DFT results

When perovskite SrTiO3 with 4 Ba for Sr in 8 formula units (one quasi-random cell, (110) film at -2% biaxial strain, space group Ama2, pseudocubic axes a ≤ b) is calculated with r2SCAN+rVV10 (remark: not checked against measurements; for one orientation of the dopants; omits the quantum motion that keeps real SrTiO3 non-polar; includes local shifts around the defects), the polar displacement parallel to a averaged over titanium sites is 0.082 angstrom, the mean Ti polar displacement ⟨u_b⟩ is 0.082 angstrom and the average Ti polar off-centering along c is 0.000 angstrom.
When a (001) BaTiO3/BaSnO3 perovskite SL (1 and 1 cation planes in turn, stress-free, space group Amm2, pseudocubic axes a ≤ b) is calculated with DFT-LDA (remark: not checked against measurements), the polar displacement parallel to a averaged over titanium sites is 0.121 angstrom, the mean Ti polar displacement ⟨u_b⟩ is 0.121 angstrom, the average Ti polar off-centering along c is 0.000 angstrom and the ionic polarization P_ion (nominal charges) is 13.1 μC/cm².
We ran DFT-LDA on anatase TiO2 with 1 Pb for Ti and 2 interstitial H in 16 formula units (lowest arrangement found, stress-free, space group C2, the ideal anatase cell's axes a ≤ b) (remark: not checked against measurements; includes local shifts around the defects) and found that its polar displacement parallel to a averaged over titanium sites is 0.020 angstrom, its mean Ti polar displacement ⟨u_b⟩ is 0.020 angstrom, its average Ti polar off-centering along c is 0.000 angstrom and its ionic polarization P_ion (nominal charges) is 2.4 μC/cm².
When rutile TiO2 with 1 Sb for Ti and 1 N for O in 16 formula units (lowest arrangement found, stress-free, space group Cm, the ideal rutile cell's axes a ≤ b) is calculated with GGA-PBEsol (remark: not checked against measurements; functionals disagree on whether it's polar; undoped rutile TiO2 comes out much too soft; includes local shifts around the defects), the polar displacement parallel to a averaged over titanium sites is 0.008 angstrom, the mean Ti polar displacement ⟨u_b⟩ is 0.008 angstrom and the average Ti polar off-centering along c is 0.031 angstrom.
When a rutile TiO2 supercell (16 formula units) with 1 Y substituting for Ti and 1 Cl for O (energetically most favorable arrangement found, stress-free monoclinic cell (Cm), referred to ideal rutile axes with a ≤ b) is calculated with DFT-LDA (remark: not checked against measurements; the rutile cell can't hold a distortion that may lower it; its symmetry isn't settled; undoped rutile TiO2 comes out much too soft; includes local shifts around the defects), the polar displacement parallel to a averaged over titanium sites is 0.073 angstrom, the mean Ti polar displacement ⟨u_b⟩ is 0.073 angstrom and the average Ti polar off-centering along c is 0.008 angstrom.
When anatase TiO2 co-doped with 1 B on Ti and 1 F on O sites per 16 formula units (lowest-energy configuration found, zero stress, space group P1, axes of the ideal anatase cell with a ≤ b) is calculated with r2SCAN+rVV10 (remark: not checked against measurements; includes local shifts around the defects), the polar displacement parallel to a averaged over titanium sites is 0.006 angstrom, the mean Ti polar displacement ⟨u_b⟩ is 0.005 angstrom and the average Ti polar off-centering along c is 0.017 angstrom.
When rutile TiO2 with 1 Pb for Ti and 2 Ta for Ti in 16 formula units (lowest arrangement found, stress-free, space group P1, the ideal rutile cell's axes a ≤ b) is calculated with DFT-LDA (remark: not checked against measurements; the rutile cell can't hold a distortion that may lower it; undoped rutile TiO2 comes out much too soft; includes local shifts around the defects), the polar displacement parallel to a averaged over titanium sites is 0.024 angstrom, the mean Ti polar displacement ⟨u_b⟩ is 0.018 angstrom and the average Ti polar off-centering along c is 0.002 angstrom.